DFT results

Crystal  Symmetry  Case  Functional  Remark  Result
SiC  No. 186  substitutional N on the C site at the (4,1) stacking fault on the (0001) plane, 4H polytype, Zhdanov numbers counted towards the Si face, charge +1  r²SCAN (VASP)  not checked against measurements; uncertain by about 0.005 eV from the potential step across the fault  segregation energy (on the site nearest the fault plane, negative if bound, from the bulk's hexagonal site, from the side of the polar fault on which the guest's energy is lower) 0.093 eV; segregation energy (on the lowest site near the fault, negative if bound, from the bulk's hexagonal site, from the side of the polar fault on which the guest's energy is lower) 0.037 eV
Ru  No. 194  Cd substituting for Ru at the (101̄1) coherent twin boundary  r2SCAN  not checked against measurements  segregation energy (on the tighter site in the fault plane, negative if bound) -0.037 eV; segregation energy (on the lowest site near the fault, negative if bound) -0.252 eV